PET-OMAD-S (machine-learned potential) predicts that ZrMoO<sub>4</sub> (P2<sub>1</sub>, no. 4) (+4.5% uniaxial strain along [001]) has an atomic volume of 11.0 Å^3/atom.
DFT (PBE) gives Ba<sub>2</sub>SnVO<sub>6</sub> (P4/mmm, no. 123) a formation energy per atom of -2.41 eV atom⁻¹.
DFT (PBEsol) gives BaSrZn2O2S2 (Amm2) (-0.75% biaxial strain in the (001) plane) a lattice parameter along the a axis of 5.907 Å, a cell parameter along the b axis of 3.823 Å, a c of 12.64 Å, a mass density of 5.256 g/cm3, a mean nearest-neighbour distance of 2.241 Å and a minimum first-shell distance around O of 1.966 Å.
DFT (PBE) gives YNbO<sub>4</sub> (P2/c, no. 13) a minimum first-shell distance around O of 1.867 Å and a maximum first-shell O–neighbour separation r<sub>max</sub> of 1.979 Å.